Simulation summary

amorphous InGaZnO4 of low density (5.24 g/cm³), O atom (bonded to 3 In and 1 Zn; 2.97 Å from the defect) at an O vacancy holding one H (charge -1; as H on metal; the missing O was bonded to 1 In, 1 Ga and 1 Zn; nearest metals In at 1.5 Å, Ga at 1.7 Å, Zn at 1.9 Å, Zn at 3.4 Å and Zn at 3.4 Å) | HSE06 on r²SCAN geometries (remark: such values missed their lab check; a learned potential made the glass; metals trap two of the electrons, and in HSE06 such forms are almost never as stable as charge +1) | quadrupole coupling C_Q of ¹⁷O 2.66 MHz